Simulation summary

orthorhombic Pd3B(010)/TiO2(110) [P42/mnm] junction; r2SCAN+rVV10 (remark: this method failed a lab check: work of separation); work of interfacial separation: 1.00 J/m^2
hexagonal InN(10-10)/orthorhombic ZnAs(001) junction; r2SCAN+rVV10; work of interfacial separation: 1.81 J/m^2; shortest interatomic distance across the interface: 1.95 Å; interface dipole potential step ΔV: -0.25 eV
trigonal CaCd2P2(10-11)/tetragonal SrS2(100) heterostructure; r2SCAN+rVV10 with HSE06 band edges; valence band lineup (CaCd2P2 measured from SrS2): 0.87 eV; conduction band lineup (CaCd2P2 measured from SrS2): 0.12 eV
cubic K3OI(110)/cubic CaF2(110) junction; r2SCAN+rVV10; work of interfacial separation: 0.36 J/m^2; shortest interatomic distance across the interface: 2.58 Å; interface dipole potential step ΔV: -0.33 eV
InxGa1−xAs (x = 0.0625)/InxAl1−xP (x = 0.6875) heterostructure grown on GaAs(001); HSE06 + SOC; conduction band lineup (In0.6875Al0.3125P measured from In0.0625Ga0.9375As): 0.374 eV; valence band lineup (In0.0625Ga0.9375As measured from In0.6875Al0.3125P): 0.572 eV; calculated band gap of In0.0625Ga0.9375As: 1.191 eV; calculated band gap of In0.6875Al0.3125P: 2.137 eV
cubic InP(100)/tetragonal InGaP2(001) [zincblende (100)] heterostructure, fit 4; HSE06 (remark: not checked against measurements); valence band lineup (InP measured from InGaP2): -0.01 eV; conduction band lineup (InP measured from InGaP2): -0.42 eV
trigonal MgAl2C2(10-11)/cubic SiGe(110) heterostructure; r2SCAN+rVV10 with HSE06 band edges; valence band lineup (MgAl2C2 measured from SiGe): -0.36 eV; conduction band lineup (MgAl2C2 measured from SiGe): 1.16 eV
baddeleyite-structured ZrO2(001)/Sn(100) interface; r2SCAN+rVV10; metal–substrate distance: 2.13 Å
bilayer with ZrSeS on top of HfSe2; HSE06 with r2SCAN's spin-orbit shift; calculated band gap of HfSe2: 1.132 eV; calculated band gap of ZrSeS: 1.376 eV
monoclinic LuNbO4(010)/tetragonal CaMoO4(112) heterostructure; r2SCAN+rVV10 with HSE06 band edges; valence band lineup (LuNbO4 measured from CaMoO4): 0.12 eV; conduction band lineup (LuNbO4 measured from CaMoO4): 0.51 eV
hexagonal BaAg5(0001)/cubic NiMnSb(100) junction; r2SCAN+rVV10; work of interfacial separation: 2.23 J/m^2; shortest interatomic distance across the interface: 2.50 Å; contact potential difference: 0.31 eV
largely disordered RuSc gate electrode on amorphous HfSiO4, interfacial oxygen 7 nm⁻²; r2SCAN with HSE06 band edges (remark: a learned potential made the glass; doubtful); Schottky barrier height for holes: 4.795 eV
monoclinic ZrTe3(001)/triclinic Ca2V2O7(001) junction; r2SCAN+rVV10; shortest interatomic distance across the interface: 2.97 Å; interface dipole potential step ΔV: 0.05 eV
Pmn21 Cu3AsS4(010) on P63/mmc GaS(0001); r2SCAN+rVV10; work of interfacial separation: 0.26 J/m^2; shortest interatomic distance across the interface: 2.56 Å; interface dipole potential step ΔV: 0.62 eV
amorphous Sc0.6La0.4O1.5/GaN insulator-semiconductor interface; dielectric-dependent PBE0 (remark: a learned potential made the glass); calculated insulator band gap: 5.623 eV
Co in place of Ni at the interface of NiSi(010) on Si(001), 1.69×10¹⁴ per cm²; HSE06 (remark: an idealized interface; the same calculation in r2SCAN failed its lab check); n-type SBH: 0.70 eV; hole Schottky barrier height: 0.45 eV